Calculated properties

At the r²SCAN level, Mg2VO3 (C2/m) shows a ρ$_{calc}$ of 4.28 g/cc and a cohesion energy of 5.48 eV per atom.
At the r2SCAN+U+rVV10 level, Cl$_6$Fe$_2$Ti (C2/m, #12) shows a ρ$_{calc}$ of 3.13 g/cc and a decomposition energy (negative if stable) of 11 meV atom⁻¹.
At the r²SCAN level, As$_2$CdCsFe (P4/nmm, #129) shows a ρ$_{calc}$ of 5.47 g/cc, a decomposition energy (negative if stable) of 65 meV atom⁻¹, a cohesion energy of 2.79 eV per atom and a DOS at E$_F$ of 0.33 per eV per atom.
At the GGA-PBE level, Cl$_2$Cs (R-3m, #166) shows a ρ$_{calc}$ of 2.23 g/cc, a decomposition energy (negative if stable) of 29 meV atom⁻¹ and a cohesion energy of 2.57 eV per atom.